First-principles data

Task: estimate the DD-RSH-CAM result for In substituting for Ga in ZnGaAsS (R3m) (1 in 13).
Answer: calculated width of the largest electronic gap close to EF 2.108 eV and calculated energy of the lowest unoccupied state relative to the highest occupied state 2.108 eV

Task: estimate the PET-OMat-S (machine-learned potential) result for Hf2MoSi2 (P4/mbm, no. 127).
Answer: G_Hill 111.8 GPa, modulus of elasticity (Hill average) 274.6 GPa, C11 324.0 GPa, C12 114.9 GPa, C13 100.3 GPa and C33 249.8 GPa

Q: What does DFT-r2SCAN give for Bi replacing Sr (Bi_Sr) (5-fold site) in Sr3Sn2O7 (Cmcm, no. 63) (site fraction 1/6)?
A: The substitutional energy is 6.6 eV.

Task: estimate the BEEF-vdW result for a neutral Ta vacancy (V_Ta) (site 2 of 2) in TaNbAsP (Cc, no. 9) (supercell size: 32 atoms, reference: pure elements).
Answer: E_f 3.4 eV

Task: estimate the DFT-HSE06 result for Y replacing Ti (Y_Ti) (site 3 of 3) in Ba2Ti6O13 (C2/m, no. 12) (site fraction 1/12).
Answer: DOS near EF (about ±0.4 eV) 0.092 states/eV per atom

Task: estimate the DFT-r2SCAN result for a neutral Hf vacancy (V_Hf) (next to 4 C and 2 N) in HfZrCN (I-4m2, no. 119) (32 atoms/cell).
Answer: DOS near EF (about ±0.4 eV) 0.221 states/eV per atom

Task: estimate the r2SCAN+D3(BJ) result for B replacing C (B_C) in Ba3RhC3N3 (P6_3/m, no. 176) (site fraction 1/12).
Answer: substitutional energy -0.3 eV

Task: estimate the DFT (LDA) result for the MgSc2Fe (110) surface (P4/mmm, no. 123) (11.0 Å thick film) (remark: doubtful: it includes the strain energy of another functional's geometry).
Answer: E_surf 1.6 J m⁻²

Q: What does PET-OMat-S (machine-learned potential) give for FeNi5 (Pmmm, no. 47) (remark: without LO-TO splitting)?
A: The highest phonon wavenumber at q = 0 (without LO–TO splitting) is 283 cm^-1.

Q: What does HISS give for the (111) surface of Tl2ReCl6 (Fm-3m) (5.6 Å film) (remark: not the ground state)?
A: The calculated bandgap is 3.6 eV.

Task: estimate the OFR2 result for a neutral Cu-on-Co antisite in CoCuAl (P21/m) (24-atom cell).
Answer: DOS near EF (about ±0.4 eV) 0.596 states/eV per atom, spin polarization near EF -48.77 %, net μ_spin per cell 10.34 μB and largest local spin magnetic moment μ_spin 1.592 μB

Q: What does rVV10 give for a neutral H interstitial (H_i) in HfGeO4 (I4_1/amd, no. 141) (36 atoms/cell)?
A: The calculated width of the largest electronic gap close to EF is 2.791 eV and the calculated energy of the lowest unoccupied state relative to the highest occupied state is 0.358 eV.